Simulation summary

Task: estimate the DFT-PBE result for Cs5CuO3 (space group P4/mmm).
Answer: net magnetic moment 0.00 μB per atom

Task: estimate the DFT-r2SCAN result for NaNbO3 (space group P63/m).
Answer: net magnetic moment 0.00 μB per atom